crystal, space group, theory, remark, mixing enthalpy with respect to P63/mmc Na2MgPb and P63/mmc Na2InPb [meV atom⁻¹]
hexagonal Pb4InMg3Na8, "P-6m2, No. 187", PET-OMAD-S (machine-learned potential), doubtful: the cell and its end members may not have kept one structure, 0.865
Na8MgIn3Pb4, P-6m2, PET-OMAD-S (machine-learned potential), doubtful: the cell and its end members may not have kept one structure, 0.782